DFT results

formula & space group & functional & result \\
\hline
Al1 Au1 Mg1 & F-43m & r²SCAN & density of states within about 0.4 eV of the Fermi level 0.376 states/eV per atom; highest zone-centre vibration of the computed cell 281.9 cm⁻¹ \\
Ni1 O4 Pd2 & Cmmm & SevenNet-0 (machine-learned potential) & volume 11.2 Å³/atom \\